r2SCAN meta-GGA run on thorium boride ThB4 (P4/mbm) finished: magnetic moment per atom = 0.00 μB per atom
revTPSS run on intermetallic Sc2Al (P63/mmc) finished: E_f = -0.36 eV/atom